DFT results

melt-quenched amorphous InGaZnO4 (quench rate 3 K/ps), O atom (neighbours Zn at 2.04 Å (which has 4 O), In at 2.15 Å (5 O), In at 2.18 Å (5 O), In at 2.18 Å (3 O); 2.98 Å from the defect) at an O vacancy holding one H (charge 0; as H on metal; the missing O was bonded to 3 In; nearest metals In at 2.1 Å, In at 2.1 Å, In at 2.2 Å, Zn at 2.9 Å and Ga at 3.5 Å) | LAK on r²SCAN geometries (remark: a learned potential made the glass; it may ionize in a larger cell; this form is never the stable one in HSE06) | s contribution to the local spin moment in the PAW sphere 0.008 electrons | atomic p spin population (PAW sphere) 0.042 electrons